First-principles data

HfTa2Nb5N8 in P1, neutral N vacancy defect (v(N)) (site 7 of 8), 32-atom supercell by DFT-PBEsol (remark: doubtful: it relaxed to a cell whose proportions differ from the given one's by over 8%) -> density of states within about 0.4 eV of the Fermi energy 0.373 states/eV per atom
Hf4CN in Cmmm, Ta substitutional on Hf (Ta(Hf)) (next to 2 C and 1 N), 1-in-16 replacement by DFT-r2SCAN -> density of states within about 0.4 eV of the Fermi energy 0.406 states/eV per atom
Pt2Al3 in P-3m1, Mo substituting for Pt, 1 in 18 by r²SCAN-L -> density of states within about 0.4 eV of the Fermi energy 0.282 states/eV per atom
Pd2AgZn in Fm-3m, neutral Zn vacancy defect (v(Zn)), 32-atom supercell by HISS -> density of states within about 0.4 eV of the Fermi energy 0.147 states/eV per atom
LaScSn6 in P4/mmm, neutral antisite Sc on the Sn sublattice (Sc(Sn)) (next to 4 Sc and 8 Sn), 32-atom supercell by SG4 -> density of states within about 0.4 eV of the Fermi energy 0.594 states/eV per atom
Ti2CN in P-1, O substitutional on C (O(C)) (site 1 of 2), 1-in-6 replacement by DFT-r2SCAN -> density of states within about 0.4 eV of the Fermi energy 0.354 states/eV per atom
Hf5Ti2C3N4 in R3m, Zr substitutional on Hf (Zr(Hf)) (site 5 of 5), 6.67% Zr-doped by DFT-PBEsol -> density of states within about 0.4 eV of the Fermi energy 0.254 states/eV per atom
V2Nb2C3Si in P3m1, Ti substitutional on vanadium (Ti(V)) (site 3 of 4), 8.33% Ti-doped by DFT-HSE06 -> density of states within about 0.4 eV of the Fermi energy 0.401 states/eV per atom
Pd2In3 in P-3m1, vanadium substitutional on In (6-fold site), 1-in-18 replacement by DFT-HSE06 -> density of states within about 0.4 eV of the Fermi energy 0.248 states/eV per atom, spin polarization around the Fermi energy 4.07 %, net magnetic moment of the simulation cell (spin only) 2.917 μB, highest spin moment of any atom 2.701 μB
Sn4Ge3Si5 in Pmm2 by DFT-HSE06 -> density of states within about 0.4 eV of the Fermi energy 0.039 states/eV per atom
Fe12PtPd3 in Im-3m, neutral Pt-on-Pd antisite, 32-atom cell by optB86b-vdW -> density of states within about 0.4 eV of the Fermi energy 1.258 states/eV per atom, spin polarization around the Fermi energy -33.58 %, net magnetic moment of the simulation cell (spin only) 65.55 μB, highest spin moment of any atom 2.619 μB
Zr7TaAu2C4As2 in Cm, long dopant–dopant distance by OFR2 -> density of states within about 0.4 eV of the Fermi energy 0.527 states/eV per atom
Ta3CN2 in P-6m2, Si substitutional on C (Si(C)), 1-in-8 replacement by HISS -> density of states within about 0.4 eV of the Fermi energy 0.291 states/eV per atom
AuSn3Sb2 in I4/mmm, In substitutional on Sn (In(Sn)) (next to 4 Au and 2 Sb), 1-in-15 replacement by DFT-HSE06 -> density of states within about 0.4 eV of the Fermi energy 0.403 states/eV per atom
PbSi5Ge6 in P3m1, neutral antisite Pb on the Si sublattice (Pb(Si)) (site 4 of 5), 36-atom supercell by EV93 -> density of states within about 0.4 eV of the Fermi energy 0.155 states/eV per atom
Au4Cu4Ge in I4/mmm, Cd substitutional on Au (Cd(Au)), 1-in-12 replacement by r²SCAN+rVV10+SOC -> density of states within about 0.4 eV of the Fermi energy 0.287 states/eV per atom
NdPdSb2 in P4/nmm by DFT-HSE06 -> density of states within about 0.4 eV of the Fermi energy 0.482 states/eV per atom, spin polarization around the Fermi energy 0.84 %, highest spin moment of any atom 3.074 μB
ScTiMn4 in F-43m, neutral antisite Ti on the Sc sublattice (Ti(Sc)), 24-atom supercell by DFT-PBEsol -> density of states within about 0.4 eV of the Fermi energy 1.225 states/eV per atom, spin polarization around the Fermi energy 19.27 %, net magnetic moment of the simulation cell (spin only) 6.93 μB, highest spin moment of any atom 0.509 μB
Cu5Zn4Sn in P4/mmm by DFT-HSE06 -> density of states within about 0.4 eV of the Fermi energy 0.207 states/eV per atom
Ag5CuAl4 in Pm, Mg substitutional on Ag (Mg(Ag)) (site 4 of 5), 1-in-20 replacement by DFT-HSE06 -> density of states within about 0.4 eV of the Fermi energy 0.227 states/eV per atom
Ba2HfNbO6 in Fm-3m by DFT (LDA) -> density of states within about 0.4 eV of the Fermi energy 0.225 states/eV per atom
Y3Rh2AgIn3 in P31m by N12 -> density of states within about 0.4 eV of the Fermi energy 0.631 states/eV per atom
Zr6IrSn2 in P-62m, Bi substitutional on Sn (Bi(Sn)), 1-in-6 replacement by DFT-HSE06 -> density of states within about 0.4 eV of the Fermi energy 0.705 states/eV per atom
Ga5AlN3As3 in P3m1 by DFT-r2SCAN -> density of states within about 0.4 eV of the Fermi energy 0.076 states/eV per atom
Ca2Ni2GaC in Immm by HISS -> density of states within about 0.4 eV of the Fermi energy 0.272 states/eV per atom
Ca3YAl8 in P3m1, Ti substitutional on Ca (Ti(Ca)) (next to 12 Al and 4 Ca), 1-in-9 replacement by EV93 -> density of states within about 0.4 eV of the Fermi energy 0.534 states/eV per atom
C11b MoGe2, Mn substitutional on Ge (Mn(Ge)), 25% Mn-doped by DFT-PBEsol -> density of states within about 0.4 eV of the Fermi energy 0.600 states/eV per atom, spin polarization around the Fermi energy 42.79 %, net magnetic moment of the simulation cell (spin only) 3.053 μB, highest spin moment of any atom 3.048 μB
Ca2AuAg in Fm-3m, Pd substitutional on Au (Pd(Au)), 1-in-8 replacement by DFT-PBEsol -> density of states within about 0.4 eV of the Fermi energy 0.601 states/eV per atom
Y5As3 in P63/mcm by r²SCAN+D3(BJ)+SOC -> density of states within about 0.4 eV of the Fermi energy 0.665 states/eV per atom
Y2Cu4AlGe3 in C222, Sb substitutional on Ge (Sb(Ge)) (5-fold site), 1-in-9 replacement by DFT-HSE06 -> density of states within about 0.4 eV of the Fermi energy 0.252 states/eV per atom
Si4CSn2Ge in P-4m2 by SCAN -> density of states within about 0.4 eV of the Fermi energy 0.207 states/eV per atom
La2Ag3InAl4 in P-4m2 by DFT-PBEsol -> density of states within about 0.4 eV of the Fermi energy 0.468 states/eV per atom